Simulation summary

ordered Si0.5Ge0.25Sn0.25 (100) (space group P2/m), H-capped slab of thickness 20.0 Å by HISS+SOC => calculated band gap Eg 0.80 eV